GW (G0W0 from r2SCAN) gives KHBr2 [I4/mcm] (+1.5% shear strain between [001] and [100]) a calculated band gap of 6.95 eV.

DFT-PBEsol gives Ca2Pt3Rh [R-3m] (remark: without LO-TO splitting) a top zone-centre optical mode of 245 cm^-1.

LAK gives S3SnTeZr [P3m1] a DOS near EF (about ±0.2 eV) of 0.253 states/eV per atom.

revM06 gives SiBr4 (silicon(IV) bromide) [I-43m] (at p = 0.5 GPa) a calculated lowest direct band-gap energy E_dir of 7.237 eV.

r2SCAN+D3(BJ) predicts that HfO5SeZr [Pm] (-1.5% [010] uniaxial strain, lateral dimensions fixed) (remark: doubtful) has a hole effective mass mh* harmonically averaged over directions of 0.575 m₀.

In the lab, Pd3Fe (AuCu3 type, Pm-3m) shows an ordered moment of 2.73 μB (for Fe, literature value, atomic order possibly incomplete). DFT-PBEsol predicts that Pd3Fe [P63/mmc] has a DOS near EF (about ±0.2 eV) of 0.685 states/eV per atom, a spin polarization near the Fermi level of -49.03 % and a largest on-site spin moment of 3.179 μB.

Experiment gives SnTe (Fm-3m) a band gap of 0.18 eV (NaCl type, 300 K). M06-2X gives rock salt stannous telluride [Fm-3m] a calculated lowest direct band-gap energy E_dir of 2.253 eV and a 50th-percentile optical transition energy of 3.753 eV.

DFT-HSE06 gives Mg2WN3 [C2/c] a V/N of 11.7 Å³/atom.

PBEsol+DMFT predicts that Hf3MnPd12 [P4/mmm] (+3% shear strain between [001] and [110]) has a long-time d-shell moment in the paramagnet (maximum over sites) of 4.167 μB and a largest instantaneous d-electron local moment of 4.235 μB.

DFT-r2SCAN predicts that Ag2MnGaSe4 [Fmm2] has a net spin moment of 0.50 μB per atom.

DFT-PBEsol gives Ge4Pt2Ta3Zr [Cm] (+1% [001] uniaxial strain, lateral dimensions fixed) a DOS near EF (about ±0.2 eV) of 0.376 states/eV per atom, an E_strained − E_unstrained of 1.242 meV per atom and a stress along the uniaxial loading direction (positive for tension) of 2.430 GPa.

DFT-HSE06 gives MgRhRuZr [P-43m] a calculated band gap of 0.00 eV.

DFT-PBEsol gives FeIr3Ga2 [P4/mmm] (+1% biaxial strain in the (110) plane) a net spin moment of 0.66 μB per atom.

DFT-r2SCAN gives Ba2AgAl2O6 [C2/m] a V/N of 17.0 Å³/atom.

DFT-HSE06 gives Hf2Cu2PbSiAs2 [P-4m2] (remark: without LO-TO splitting) a top zone-centre optical mode of 324 cm^-1.

DFT-PBEsol predicts that Ca3Ga3Si2SbO14 [P321] (-1.5% biaxial strain in the (0001) plane) has a CBM effective mass of 0.46 m₀.

LDA+U gives LuNb2Al4 [I4/mmm] a DOS near EF (about ±0.2 eV) of 0.499 states/eV per atom.

DFT-r2SCAN predicts that Co3NiSi4Zr4 [Pm] has an a-axis length of 6.464 Å, a b-axis lattice constant of 3.824 Å, a c-axis length of 7.127 Å, a mass per unit volume of 6.718 g/cm3, a mean NN distance of 2.459 Å and an interaxial angle β in the conventional cell of 90.17 deg.

As measured, Bi2SeTe2 (kawazulite, R-3m) has a density of 8.08 g/cm³ (calculated from X-ray cell). r2SCAN+rVV10 predicts that Bi2SeTe2 [R3m] has a mass per unit volume of 7.571 g/cm3, a mean NN distance of 3.040 Å, an a-axis length of 4.314 Å, a c-axis length of 61.43 Å and an average distance from the Bi site to its 6 nearest neighbors of 3.091 Å.

DFT-r2SCAN gives B4CdMg [Pmmm] a DOS near EF (about ±0.4 eV) of 0.190 states/eV per atom.

AM05 gives Fe2Ge2Zr [I4/mmm] (at the lattice parameters of Fe2ZrSi2) a calculated band gap of 0.00 eV.

DFT-PBEsol gives GaHf2N [R3m] an enthalpy of formation of -1.25 eV atom⁻¹.

DFT-PBEsol gives Ba5OSb2Te [P4/mmm] an enthalpy of formation of -1.59 eV atom⁻¹.

MACE-MPA-0 (machine-learned potential) gives HgO6Ta2 [P42/mnm] an enthalpy of formation of -2.43 eV atom⁻¹.